## fcc Pt(100) contact to orthorhombic AgCuS(010)
r2SCAN+rVV10 with HSE06 band edges results
remark: this method failed a lab check: a barrier's change between two metals on one substrate
Schottky barrier to the conduction band: 0.720 eV
Schottky barrier to the valence band: 0.409 eV